Computed values

CSi3O8 (C2/m, no. 12) | DFT-LDA | mean atomic volume: 7.4 A^3/atom
TiSi2O6 (C222), at 3 GPa | PBEsol+U | mean atomic volume: 15.4 A^3/atom
LiAg7O4 (C2/m, no. 12), ε_biax = -1.5% in the (100) plane | SevenNet-l3i5+D3(BJ) (machine-learned potential) (remark: doubtful: it relaxed to a cell whose proportions differ from the given one's by over 8%) | mean atomic volume: 17.2 A^3/atom
Ti4CoNiCu2 (P4mm), +2.4% biaxial strain in the (110) plane | DFT (PBE) | mean atomic volume: 14.4 A^3/atom